First-principles data

Formula  Space group  Theory  V/N [A^3/atom]
SbSeCl  C2/m  r2SCAN+D3(BJ)  28